{"compound": "nickel phosphorus trisulfide", "space_group": "C2/m", "system": "+3% uniaxial strain parallel to [100]", "method": "r2SCAN+rVV10", "electron effective mass [m_e]": 1.79}
{"compound": "Fe₂ZrGa₂ intermetallic", "space_group": "I4/mmm", "method": "PET-OMat-S (machine-learned potential)", "elastic constant C11 [GPa]": 116.2, "elastic constant C12 [GPa]": 155.8, "elastic constant C13 [GPa]": 85.87, "elastic constant C33 [GPa]": 191.3, "elastic constant C44 [GPa]": 64.36}
{"compound": "lutetium nickel oxide Lu₂Ni₂O₇", "space_group": "Fd-3m", "method": "PBEsol+DMFT", "calculated band gap [eV]": 1.09}
{"compound": "Ni₃CuSn₃ intermetallic", "space_group": "Cm", "method": "MACE-MPA-0 (machine-learned potential)", "remark": "without LO-TO splitting", "highest zone-center phonon [cm-1]": 246}